We ran LAK on r2SCAN geometries on an O atom (bonded to 2 In and 2 Zn; 3.35 Å from the defect) at an O vacancy holding one H (charge +1; as H on metal; the missing O was bonded to 3 In and 1 Ga; nearest metals Ga at 1.9 Å, In at 2.2 Å, In at 2.4 Å, In at 2.6 Å and Zn at 3.3 Å) in low-density a-InGaZnO4 model with ρ = 5.53 g·cm⁻³ (remark: such values missed their lab check; a learned potential made the glass; includes a lasting rearrangement of the glass) and found that its ¹⁷O quadrupole coupling C_Q (eQV_zz/h) is -2.50 MHz.

When Lu/Nb co-doped tetragonal Hf0.5Zr0.5O2 (P42/nmc) with 12.5% Lu and 12.5% Nb on the cation sites (fully relaxed Hf12Zr12Lu4Nb4O64 supercell, one special quasi-random structure) is calculated with HSE06 on r2SCAN+rVV10 geometries (remark: not checked against measurements), the theoretical energy gap (counting any defect levels) is 4.75 eV.

We ran r2SCAN on HSE06 geometries on the hydrogen–hydrogen complex (H_i–H_i) in baddeleyite (zirconia) (spin-1/2 center with charge -1 and roughly C1 symmetry) (remark: this charge is never the stable one) and found that its net unpaired spin on all hydrogen atoms combined is 0.02 electrons, its net unpaired spin on all oxygen atoms combined is 0.28 electrons and its net unpaired spin on all zirconium atoms combined is 0.70 electrons.

When hydrogen adsorption system on fcc rhodium (111) with one adsorbed atom per cell (cell cross-section parallel to the surface: 100 Å²) is calculated with LAK + Boltzmann transport (remark: the same calculation in r2SCAN missed its lab check), the degree of diffuse electron scattering, 1 - p (0 when purely specular) is 0.676, the one surface's contribution to (ρ − ρ0)d in a thick film is 3.50 μΩ cm nm, the effective diffuse-scattering area per defect is 2.2 Å² and the defect-induced increase in the resistivity-thickness product, scaled to a defect density of 1 nm⁻² is 0.11 μΩ cm nm.

We ran ωB97M-V/SMD//B3LYP-D4 on H3PO4-promoted Si–O bond cleavage by water in the aluminum silicate cluster Si(OH)3-OAl(OH)2(H2O) in aqueous solution (associative pathway, 3 additional explicit waters, etchant concentration 1 mol/L) (remark: this method missed its lab check; in ωB97M-V/SMD it lies below a neighboring minimum, so is no barrier from that side; includes the metal's uptake of water; the metal may hold too few waters; forms with a further bridge, which can be much lower, were left out) and found that its Gibbs free energy of the second transition state (H transfer) relative to the separated reactants at 25 °C is 48.2 kJ/mol.

We ran PBE0-D3(BJ)//ωB97X-D3(BJ) on the vapor-phase conversion of NbBr5 and AlI3 into NbBr4I and AlBrI2 by exchange of ligands (remark: not checked against measurements) and found that its H(products) − H(reactants) at 298 K is -1.7 kJ/mol.

When a top Hf atom (originally bonded to 5 F and 1 O) carrying 1 TMEDA (TMEDA = tetramethylethylenediamine) on amorphous HfO2 with 6.7 F/nm² (1.19 nm² supercell) is calculated with r2SCAN+rVV10 (remark: a state may be metastable; one patch of a glass that a learned potential made; the surface is metastable, as it has a lower form), the Bader charge of the Hf atom is 2.73 e, the summed ligand Bader charge is 0.23 e, the outward relaxation of the Hf atom is 0.10 angstrom, the shortest Hf-surface bond distance, d_min is 1.92 angstrom and the CN of Hf to the surface (remaining bonds, excluding ligands) is 5.

We ran DD-r2SCAN on a ruthenium substitutional on gallium in wurtzite gallium nitride (total magnetic moment 3 μB for q = 0 and 4 μB for q = -1, metastable configuration at q = 0) (remark: a lower electronic state was found; the spin is unsure; the carrier changes its orbital on the way; such barriers missed their lab check, and real ones can be far lower) and found that its Marcus activation energy for electron capture by the defect in charge state 0 is 0.03 eV and its activation barrier for capture of a hole at charge -1, Marcus model is 1.08 eV.

When a Cu atom (in C10H14CuO4; bonded to O and C, and to 3 Mo of the surface) of the adsorbed product of the step Cu(acac)2 → Cu(acac)* + acac* on bare Mo(110) (coverage 0.89 per nm²) is calculated with r2SCAN on r2SCAN+rVV10 geometries (remark: the product may have lower forms), the ground-state QTAIM charge of Cu is 0.31 e, the Bader charge on Cu in the core-hole state, including the charge of the hole is 0.74 e and the Bader electrons gained by the adsorbate upon core-hole creation (overestimates the charge transfer) is 0.71.

When the gas-phase oxygen transfer Ru(C2H5)Cp(CO) + N2O → RuO(C2H5)Cp(CO) + N2 is calculated with PW6B95-D3(BJ)//ωB97X-D3(BJ) (remark: the same calculation in ωB97M-V missed its lab check on transition metals' reaction enthalpies), the H(products) − H(reactants) at 298 K is -80.3 kJ/mol.

When the gas-phase dissociative ionization e⁻ + Al(SiCl3)Cl2 → Al(SiCl3)Cl⁺ + Cl + 2 e⁻ is calculated with r2SCAN-D4//ωB97X-D3(BJ) (remark: not checked against measurements), the thermodynamic threshold energy at 0 K is 12.15 eV.

We ran LAK + Boltzmann transport with a constant relaxation time on CaSb2 (P21/m) (r2SCAN structure, axes b < a < c) (remark: the same calculation in r2SCAN missed its lab check on Hall coefficients for a constant mean free path; without dispersion, so weakly bound layers or chains may lie too far apart; a component's sign depends on the scattering that is assumed; so anisotropic that a polycrystal's value can lie far from the mean) and found that its direction-averaged ordinary low-field Hall coefficient RH at 295 K (negative for electrons) is 27.2 ×10⁻¹⁰ m³/C.

We ran r2SCAN+rVV10 on the band of the bend of OH bonded to Al (mixed with the Al-O stretch of OH bonded to Al; the higher in wavenumber of 2 such; 2 modes per cell) on amorphous Al2O3 with 7.2 OH per nm² (1.1 nm² cell) (remark: not checked against measurements; one small patch, and a learned potential made the glass) and found that its per-cell infrared absorption intensity for light polarized normal to the surface is 2.2 km/mol.

When the gas-phase abstraction Ru(cymene)(chd) + H → Ru(cyclo[CH2CHCHCHCHCH])(cymene) + H2 (chd: 1,3-cyclohexadiene, cymene: p-cymene) is calculated with ωB97X-D3(BJ), the partial atomic charge (Hirshfeld) on Ru in product 1 is 0.29 e, the internuclear distance R(H–H) of the bond created in the second product is 0.76 angstrom and the MBO of the newly formed H–H bond in the second product is 1.00.

We ran rev-vdW-DF2 on TaNI2 adsorbed on N-terminated ε-TaN(10-11) (remark: some starts fell apart, so it may be short-lived) and found that its nearest-neighbour Ta_ads–N_surf distance is 2.25 angstrom, its shortest Ta_ads–Ta_surf distance is 2.75 angstrom, its nearest-neighbour I_ads–Ta_surf distance is 2.88 angstrom, its nearest-neighbour N_ads–Ta_surf distance is 2.06 angstrom, its longest intra-adsorbate Ta-I bond length is 2.83 angstrom and its d(Ta–N) in the adsorbate is 1.89 angstrom.

We ran LDA on r2SCAN+rVV10 geometries on a short-circuited metal-insulator-metal stack (metal: Pt(111), insulator: wurtzite Al0.67Sc0.33N(0001)) (8 cation planes thick, ordered alloy with zigzag chains of the rarer cation, fcc Pt strained to fit the film, abrupt single-domain model, with 1/3 N removed for each outermost cation at its top interface) (remark: not checked against measurements; a band edge may be pinned at the Fermi level; such voltages were far off in lab checks, mostly with the wrong sign) and found that its built-in voltage Vbi (top minus bottom electron barrier, D = 0) is -0.92 V.

When one impact of a neutral 50 eV Ar atom on Si(100)-2×1 fully covered by F-Si-Si-F dimers (incident along the normal, on a line that passes 1.31 Å from Si 2.5 Å below the top and 0.63 Å from Si 3.9 Å below the top, slab at 0 K, at the moment of the greatest force on the projectile) is calculated with RPBE on r2SCAN geometries (remark: not checked against measurements; one trajectory, not a mean), the relative potential energy (reference: substrate at rest, projectile far from the surface) is 24.09 eV.

When Bi_Au at the unstable stacking fault along the 1/6[11-2] slip path on (111) in gold (Fm-3m) is calculated with r²SCAN (remark: not checked against measurements), the E_seg at the site nearest the fault plane, negative for binding is -0.153 eV and the change in fault energy per 1% of sites, estimated for a dilute random solid solution is -3.0 mJ/m².

When an O atom (bonded to 1 In and 3 Zn; 3.68 Å from the defect) at interstitial H (charge +1; as a hydroxyl; nearest metals Zn at 2.4 Å, In at 2.5 Å, In at 2.8 Å, In at 3.0 Å and In at 3.1 Å) in non-crystalline In–Ga–Zn oxide with [In]:[Ga]:[Zn] = 5:1:3 is calculated with LAK on r2SCAN geometries (remark: such values missed their lab check; a learned potential made the glass), the ¹⁷O quadrupole coupling C_Q (eQV_zz/h) is -1.88 MHz.

We ran rev-vdW-DF2 on a sliding α-In2Se3 vdW bilayer (outer cation planes fourfold coordinated, initial stacking AbBcA BaCcB, final stacking AbBcA CbAaC) (biaxially strained by -4%, stacking written from the bottom layer up, anion sites capitalized) (remark: the same calculation in r2SCAN+rVV10 missed its lab check; a layer's own planes slip at some shifts, so it may keep its form only by symmetry; sensitive to the choice of valence shells) and found that its shear domain wall thickness in the FK model is 3.61 nm.

When the HCO + F⁻ channel of DEA to gaseous HCOF is calculated with PBE0-D3(BJ)//ωB97X-D3(BJ) (remark: not checked against measurements), the thermodynamic threshold energy at 0 K is 1.89 eV.

We ran rev-vdW-DF2 on r2SCAN+rVV10 geometries on isolated Sn atom on substrate-free 1H-WS2 single layer with two side-by-side through-thickness S divacancies (remark: the same calculation in r2SCAN+rVV10 missed its lab check) and found that its penetration transition-state energy vs. free atom is 0.22 eV and its relative energy of the pass-through transition state (zero: adatom on pristine sheet) is 1.25 eV.

We ran r2SCAN + transition-state theory with r2SCAN vibrations on V_PtV_Si in diplatinum silicide (I4/mmm) (remark: this method missed its lab check on diffusion in compounds; a lower path may exist) and found that its log₁₀ of the defect's own diffusivity parallel to c (cm²/s, not multiplied by defect concentration) at 300 °C is -13.9.

When interstitial H next to interstitial O in beta-Si3N4 (P63/m) (charge 0, spin 1/2, about C1 symmetry, nucleus: Si with 4 N at 1.71 to 1.75 Å, 2.94 Å from the atom with the most spin) is calculated with r2SCAN on HSE06 geometries (remark: this charge is never the stable one; the isotropic part lacks core polarization), the isotropic hyperfine interaction with the ²⁹Si nucleus is 10.2 MHz and the axial component b of the ²⁹Si hyperfine tensor (A∥ = a + 2b) is -0.81 MHz.